DFT results

When migration of the Mn interstitial in Pd2 Si1 (space group P-62m) is calculated with PBEsol on r²SCAN geometries (remark: not checked against measurements), the E_m in the (001) plane is 3.22 eV, the upper bound on the migration barrier for three-dimensional diffusion is 3.35 eV and the dissolution energy of Mn at the rate-limiting saddle point (reference: bulk manganese) is 4.30 eV. When diffusion of the pair of substitutional Co and a vacancy on Si sites in bulk C54 TiSi2 is calculated with GGA-PBEsol (remark: not checked against measurements), the energy barrier for migration is 0.78 eV. When Pd diffusion via vacancies in Al1 Os1 (space group Pm-3m) (occupying the Al lattice site, associated with a missing Al atom) is calculated with r²SCAN (remark: not checked against measurements; a lower, disordered structure isn't counted; an upper bound; activation energies built on it missed their lab check), the migration barrier in all three dimensions is 4.15 eV and the highest transition-state energy among the impurity hops, referenced to the ground-state impurity–vacancy complex is 1.24 eV. When Cr diffusion via vacancies in Al3 Ni2 (space group P-3m1) (occupying the Ni lattice site, associated with a missing Ni atom) is calculated with r²SCAN (remark: not checked against measurements; an upper bound; activation energies built on it missed their lab check), the E_m in the (001) plane is 2.62 eV, the upper bound on the migration barrier for three-dimensional diffusion is 2.75 eV and the highest transition-state energy among the impurity hops, referenced to the ground-state impurity–vacancy complex is 2.10 eV. When Mo diffusion via vacancies in Ru1 Si1 (space group Pm-3m) (occupying the Si lattice site, associated with a missing Si atom) is calculated with PBEsol on r²SCAN geometries (remark: not checked against measurements; an upper bound; activation energies built on it missed their lab check), the migration barrier in all three dimensions is 3.24 eV and the highest transition-state energy among the impurity hops, referenced to the ground-state impurity–vacancy complex is 2.24 eV. We ran PBEsol on r²SCAN geometries on migration of the Zn interstitial in Rh1 Si1 (space group Pnma) (lattice constants ordered as b < a < c) (remark: not checked against measurements) and found that its energy barrier for migration parallel to [010] is 0.31 eV, its E_m in the (100) plane is 0.68 eV, its migration barrier in all three dimensions is 1.55 eV and its dissolution energy of Zn at the rate-limiting saddle point (reference: bulk zinc) is 2.94 eV. We ran r²SCAN on Au diffusion via vacancies in Nb1 Si2 (space group P6222) (occupying the Si lattice site, associated with a missing Si atom) (remark: not checked against measurements; activation energies built on it missed their lab check) and found that its energy barrier for migration parallel to [001] is 0.93 eV, its upper bound on the migration barrier for three-dimensional diffusion is 1.07 eV and its highest transition-state energy among the impurity hops, referenced to the ground-state impurity–vacancy complex is 0.65 eV. We ran r²SCAN on Na diffusion via vacancies in C1 N1 Ti2 (space group I41/amd) (ordered compound, not a random alloy, X_Ti–V_Ti pair (X = migrating atom)) (remark: not checked against measurements; activation energies built on it missed their lab check) and found that its migration barrier in all three dimensions is 4.12 eV and its highest transition-state energy among the impurity hops, referenced to the ground-state impurity–vacancy complex is 3.16 eV. When diffusion of the interstitial O along the Σ5 (310)[001] symmetric tilt grain boundary in CsCl-type RhAl is calculated with GGA-PBEsol (remark: not checked against measurements), the barrier height for diffusive migration along [001] is 0.89 eV, the barrier height for diffusive migration along [1-30] is 3.06 eV, the minimum migration barrier over directions, relative to the bulk value is 0.63 eV and the migration barrier in the easiest direction minus the bulk's, plus the segregation energy is -2.11 eV. We ran optB86b-vdW on r²SCAN geometries on Pt diffusion via vacancies in B2 Ti1 (space group P6/mmm) (occupying the Ti lattice site, associated with a missing Ti atom) (remark: not checked against measurements; activation energies built on it missed their lab check) and found that its E_m in the (001) plane is 5.26 eV, its upper bound on the migration barrier for three-dimensional diffusion is 8.82 eV and its highest transition-state energy among the impurity hops, referenced to the ground-state impurity–vacancy complex is 2.28 eV. When Rh diffusion via vacancies in N1 Ta1 (space group P-62m) (occupying the Ta lattice site, associated with a missing Ta atom) is calculated with r²SCAN (remark: not checked against measurements; activation energies built on it missed their lab check), the energy barrier for migration parallel to [001] is 3.46 eV, the upper bound on the migration barrier within the (001) plane is 4.32 eV, the upper bound on the migration barrier for three-dimensional diffusion is 4.55 eV and the highest transition-state energy among the impurity hops, referenced to the ground-state impurity–vacancy complex is 0.95 eV. We ran RPBE on r²SCAN geometries on migration of the Re interstitial in Al1 C1 Ta2 (space group P63/mmc) (remark: not checked against measurements) and found that its E_m in the (001) plane is 1.08 eV, its upper bound on the migration barrier for three-dimensional diffusion is 8.31 eV and its dissolution energy of Re at the rate-limiting saddle point (reference: bulk rhenium) is 3.32 eV. When Ni diffusion via vacancies in Si1 Ti1 (space group Pnma) (Si-site substitution plus Si vacancy, b < c < a cell convention) is calculated with PBEsol on r²SCAN geometries (remark: not checked against measurements; an upper bound; activation energies built on it missed their lab check), the energy barrier for migration parallel to [010] is 2.78 eV, the upper bound on the migration barrier for three-dimensional diffusion is 2.87 eV and the highest transition-state energy among the impurity hops, referenced to the ground-state impurity–vacancy complex is 1.19 eV. When diffusion of the interstitial B along the Σ5 (310)[001] symmetric tilt grain boundary in CsCl-type NiAl is calculated with r²SCAN (remark: not checked against measurements), the barrier height for diffusive migration along [001] is 0.95 eV, the barrier height for diffusive migration along [1-30] is 3.05 eV, the minimum migration barrier over directions, relative to the bulk value is 0.70 eV and the migration barrier in the easiest direction minus the bulk's, plus the segregation energy is -2.91 eV. When Nb diffusion via vacancies in Al1 Sc1 (space group Pm-3m) (occupying the Al lattice site, associated with a missing Al atom) is calculated with optB86b-vdW on r²SCAN geometries (remark: not checked against measurements; the whole cell distorts, so it may depend on the cell's size; an upper bound; activation energies built on it missed their lab check), the migration barrier in all three dimensions is 2.64 eV and the highest transition-state energy among the impurity hops, referenced to the ground-state impurity–vacancy complex is 2.12 eV. We ran r²SCAN on Mn diffusion via vacancies in B2 Nb1 (space group P6/mmm) (occupying the Nb lattice site, associated with a missing Nb atom) (remark: not checked against measurements; the ideal crystal is unstable in this method; an upper bound; activation energies built on it missed their lab check) and found that its E_m in the (001) plane is 5.40 eV, its upper bound on the migration barrier for three-dimensional diffusion is 7.92 eV and its highest transition-state energy among the impurity hops, referenced to the ground-state impurity–vacancy complex is 2.03 eV. When diffusion of the pair of substitutional F and a vacancy on N sites along the Σ3 (111)[1-10] symmetric tilt grain boundary in rock-salt TiN is calculated with r²SCAN (remark: not checked against measurements), the barrier height for diffusive migration along [1-10] is 2.87 eV, the barrier height for diffusive migration along [11-2] is 2.87 eV, the minimum migration barrier over directions, relative to the bulk value is -0.06 eV and the migration barrier in the easiest direction minus the bulk's, plus the segregation energy is -0.44 eV. We ran r²SCAN on diffusion of the Zn_Be-Va_Be complex in wurtzite BeO (path: the lowest for long-range travel within one plane, charge -2) (remark: not checked against measurements) and found that its diffusion energy barrier is 1.70 eV. We ran PBEsol on r²SCAN geometries on migration of the Cr interstitial in N1 Zr1 (space group Fm-3m) (remark: not checked against measurements) and found that its migration barrier in all three dimensions is 0.67 eV and its dissolution energy of Cr at the rate-limiting saddle point (reference: bulk chromium) is 8.08 eV. When Zr migration by the interstitial mechanism in HfSiO4 (space group I41/amd) (path: the lowest for long-range travel along one line, charge +2) is calculated with HSE (remark: not checked against measurements), the diffusion energy barrier is 0.25 eV, the migration volume (positive if pressure raises the barrier) is 1.1 Å3, the biaxial strain sensitivity of the activation energy for migration, (001) plane, tension positive is 17 meV/%, the lowest (signed) strain coefficient of the migration energy among orientations, under uniaxial tension along [100] is -60 meV/% and the maximum strain derivative of the migration barrier over orientations, uniaxial stress along [100] (tensile strain positive) is 76 meV/%. When migration of the Cd interstitial in Si3 Ti5 (space group P63/mcm) is calculated with optB86b-vdW on r²SCAN geometries (remark: not checked against measurements; a structure wasn't relaxed in its final electronic state), the energy barrier for migration parallel to [001] is 1.24 eV, the upper bound on the migration barrier for three-dimensional diffusion is 4.22 eV, the dissolution energy of Cd at the rate-limiting saddle point (reference: bulk cadmium) is 3.47 eV, the relative energy of the true interstitial configuration, referenced to the most stable configuration with the atom on a host site is 0.50 eV and the diffusion barrier between interstitial sites, excluding paths that rest on a host atom's site is 0.74 eV. When a Zr_i center in Si2 Zr1 (space group Cmcm) is calculated with RPBE (remark: the same calculation in r2SCAN missed its lab check on diffusion in compounds; a lower path may exist; the path runs obliquely to this direction), the migration energy E_m (∥ c) is 0.60 eV. We ran r²SCAN on diffusion of the interstitial H along the Σ19 (331)[1-10] symmetric tilt grain boundary in diamond-cubic Si (charge state of the defect: 0) (remark: not checked against measurements; a filled level lies in the conduction band, so the defect's own charge may not be the cell's) and found that its barrier height for diffusive migration along [1-10] is 0.52 eV, its minimum migration barrier over directions, relative to the bulk value is 0.13 eV and its migration barrier in the easiest direction minus the bulk's, plus the segregation energy is -0.31 eV. When migration of the vanadium interstitial in Al1 N2 Ti1 (space group I41/amd) (ordered alloy) is calculated with optB86b-vdW on r²SCAN geometries (remark: not checked against measurements; a lower, disordered structure isn't counted), the energy barrier for migration parallel to [001] is 0.75 eV, the migration barrier in all three dimensions is 0.89 eV and the dissolution energy of V at the rate-limiting saddle point (reference: bulk vanadium) is 8.72 eV. When Cd diffusion via vacancies in C1 W1 (space group P-6m2) (occupying the W lattice site, associated with a missing W atom) is calculated with RPBE on r²SCAN geometries (remark: not checked against measurements; activation energies built on it missed their lab check), the E_m in the (001) plane is 4.20 eV, the upper bound on the migration barrier for three-dimensional diffusion is 4.22 eV and the highest transition-state energy among the impurity hops, referenced to the ground-state impurity–vacancy complex is 2.01 eV. We ran r²SCAN on Hf diffusion via vacancies in Si2 Ta1 (space group P6222) (occupying the Ta lattice site, associated with a missing Ta atom) (remark: not checked against measurements; an upper bound; activation energies built on it missed their lab check) and found that its energy barrier for migration parallel to [001] is 5.82 eV, its upper bound on the migration barrier for three-dimensional diffusion is 5.84 eV and its highest transition-state energy among the impurity hops, referenced to the ground-state impurity–vacancy complex is 4.97 eV. We ran PBEsol on r²SCAN geometries on Pd diffusion via vacancies in C1 Zr1 (space group Fm-3m) (occupying the C lattice site, associated with a missing C atom) (remark: not checked against measurements; activation energies built on it missed their lab check) and found that its migration barrier in all three dimensions is 3.05 eV and its highest transition-state energy among the impurity hops, referenced to the ground-state impurity–vacancy complex is 1.61 eV. We ran optB86b-vdW on r²SCAN geometries on Nb diffusion via vacancies in Al1 C1 V2 (space group P63/mmc) (occupying the Al lattice site, associated with a missing Al atom) (remark: not checked against measurements; activation energies built on it missed their lab check) and found that its E_m in the (001) plane is 1.05 eV and its highest transition-state energy among the impurity hops, referenced to the ground-state impurity–vacancy complex is 1.05 eV. We ran optB86b-vdW on r²SCAN geometries on Os migration by the interstitial mechanism in NiSi (space group Pnma) (axes b < a < c) (remark: not checked against measurements) and found that its energy barrier for migration parallel to [010] is 3.07 eV, its upper bound on the migration barrier within the (001) plane is 3.55 eV, its upper bound on the migration barrier for three-dimensional diffusion is 3.56 eV, its dissolution energy of Os at the rate-limiting saddle point (reference: bulk osmium) is 4.24 eV, its relative energy of the true interstitial configuration, referenced to the most stable configuration with the atom on a host site is 2.26 eV and its diffusion barrier between interstitial sites, excluding paths that rest on a host atom's site is 1.84 eV. We ran RPBE on r²SCAN geometries on Sc diffusion via vacancies in N1 Ti2 (space group P42/mnm) (occupying the Ti lattice site, associated with a missing Ti atom) (remark: not checked against measurements; activation energies built on it missed their lab check) and found that its migration barrier in all three dimensions is 2.23 eV and its highest transition-state energy among the impurity hops, referenced to the ground-state impurity–vacancy complex is 1.58 eV. We ran RPBE on r²SCAN geometries on Ir diffusion via vacancies in Ta (space group Im-3m) (occupying the Ta lattice site, associated with a missing Ta atom) (remark: not checked against measurements) and found that its migration barrier in all three dimensions is 1.94 eV, its highest transition-state energy among the impurity hops, referenced to the ground-state impurity–vacancy complex is 1.94 eV and its E_b(solute–vacancy), with E_b > 0 for attraction is 0.32 eV. We ran optB86b-vdW on r²SCAN geometries on Cu diffusion via vacancies in Al1 Ir1 (space group Pm-3m) (occupying the Al lattice site, associated with a missing Al atom) (remark: not checked against measurements; an upper bound; activation energies built on it missed their lab check) and found that its migration barrier in all three dimensions is 2.23 eV and its highest transition-state energy among the impurity hops, referenced to the ground-state impurity–vacancy complex is 2.17 eV.